{"formula": "YSc4(110) slab", "sg": "I4/mmm, tetragonal", "case": "d_slab = 7.0 Å", "xc": "r2SCAN+SOC", "surface energy [J m-2]": 1.15}
{"formula": "CaLaNiCu", "sg": "Amm2", "case": "(110) surface, 7.1 Å film", "xc": "hybrid DFT (HSE06)", "remark": "doubtful: it includes the strain energy of another functional's geometry", "surface energy [J m-2]": 0.76}
{"formula": "NaIrS2(11-20) slab", "sg": "P-3m1, trigonal", "case": "d_slab = 5.4 Å", "xc": "HISS", "remark": "doubtful: it includes the strain energy of another functional's geometry", "surface energy [J m-2]": 1.44}
{"formula": "ordered Mg0.25Cd0.5Hg0.25Te(11-20) slab", "sg": "P3m1, trigonal", "case": "d_slab = 9.2 Å", "xc": "hybrid DFT (HSE06)", "surface energy [J m-2]": 0.20}